First-principles data

compound  system  functional  mean r(Mg–N) [angstrom]  mean r(Ca–N) [angstrom]  mean bridged Ca-Mg distance [Å]  shortest intermolecular H···H distance [angstrom]  shortest C···H contact between neighbouring molecules [angstrom]  shortest Si···H contact between neighbouring molecules [angstrom]
solid CaMg(hmds)4  molecular solid, space group P1̄, 2 f.u. per primitive cell, ordered approximation to the disordered crystal  rev-vdW-DF2  2.076  2.421  3.205  2.15  2.89  3.44